bare Cu(110), ordered monolayer of the amine C6H7N (R-NH2 → RNH2*, R = phenyl) | rev-vdW-DF2 (remark: this kind of calculation missed its lab check) | packing density with the lowest energy per molecule among 3.19, 3.72 and 4.46 3.19 molecules/nm²